With HSE06+D3, we obtain for aluminum sulfide (AlS) [R-3m, no. 166] a magnetic moment of 0.00 μB per atom.

Calculations on lithium silver aluminum selenide (LiAgAl2Se4) [I-4, no. 82] with HSE06+D3 yield a magnetic moment of 0.00 μB per atom.

Calculations on Ag2GaAlTe4 [I-4] with r²SCAN yield a magnetic moment of 0.00 μB per atom.

With r²SCAN, we obtain for tantalum nickel ruthenium boride (Ta2NiRuB4) [Cm, no. 8] a magnetic moment of 0.00 μB per atom.

With rev-vdW-DF2, we obtain for zirconium molybdenum oxide (ZrMo2O8) [C2/m, no. 12] a magnetic moment of 0.00 μB per atom.

With r²SCAN, we obtain for rubidium gold aluminum telluride (RbAuAl2Te4) [P-1, no. 2] a magnetic moment of 0.00 μB per atom.

With r²SCAN, we obtain for lithium oxide (Li2O2) [P-6, no. 174] a magnetic moment of 0.00 μB per atom.

With r²SCAN, we obtain for Fr2Si4O9 [C2/m, no. 12] a magnetic moment of 0.00 μB per atom.

Calculations on copper zirconium oxide (Cu2ZrO4) [I4_1/a, no. 88] with r2SCAN+U yield a magnetic moment of 0.00 μB per atom.

With r²SCAN, we obtain for Be10Si3O16 [P-4, no. 81] a magnetic moment of 0.00 μB per atom.

Calculations on yttrium zirconium nitride (Y2Zr6N7) [Fm-3m, no. 225] with PBEsol yield a magnetic moment of 0.00 μB per atom.

With r2SCAN+rVV10, we obtain for beryllium phosphide (Be3P2) [P2_13, no. 198] a magnetic moment of 0.00 μB per atom.

With r2SCAN+U, we obtain for infinite-layer FeSrO2 a magnetic moment of 0.00 μB per atom.

With PBEsol, we obtain for TaWB [Ima2] a magnetic moment of 0.00 μB per atom.

Calculations on WTaNaKO6 [P4bm, no. 100] with r²SCAN yield a magnetic moment of 0.00 μB per atom.

Calculations on InTl2SbSe4 [R-3m, no. 166] with r²SCAN yield a magnetic moment of 0.00 μB per atom.